We ran HSE06 on trigonal RbYPuCl6 (rubidium yttrium plutonium chloride) (space group #163) and found that its computed smallest direct band-gap energy E_g,dir is 1.78 eV.

We ran HSE06 on monoclinic Rb4AgI2Br (space group #10) and found that its computed smallest direct band-gap energy E_g,dir is 2.54 eV, its computed band gap with SOC is 2.54 eV and its computed E_g^dir (with SOC) is 2.54 eV.

When triclinic SnP2O3Cl8 (space group #2) is calculated with HSE06, the computed smallest direct band-gap energy E_g,dir is 4.78 eV, the computed band gap with SOC is 4.74 eV and the computed E_g^dir (with SOC) is 4.77 eV.

When CoPtF6 (space group R-3) is calculated with GW (G0W0 from r2SCAN), the computed smallest direct band-gap energy E_g,dir is 3.16 eV, the computed band gap with SOC is 2.88 eV, the abs(E_VBM↑ − E_VBM↓) is 1.47 eV, the magnitude of the conduction-band-edge exchange splitting is 0.05 eV, the QP weight at the VBM is 0.59 and the Z factor at the conduction band edge is 0.68.

When trigonal NaNiIrF6 (sodium nickel iridium fluoride) (space group #163) is calculated with HSE06, the computed smallest direct band-gap energy E_g,dir is 4.46 eV and the computed band gap with SOC is 4.12 eV.

When rhombohedral Ba4Nb2TcO12 (barium niobium technetium oxide) (space group #160) is calculated with HSE06, the computed smallest direct band-gap energy E_g,dir is 1.60 eV.

When orthorhombic Cd2PaNpO8 (cadmium protactinium neptunium oxide) (space group #65) is calculated with r2SCAN, the computed smallest direct band-gap energy E_g,dir is 0.99 eV and the computed band gap with SOC is 0.82 eV.

We ran HSE06 on LiTlZrF6 (space group P-31c) and found that its computed smallest direct band-gap energy E_g,dir is 6.85 eV, its computed band gap with SOC is 6.42 eV and its computed E_g^dir (with SOC) is 6.57 eV.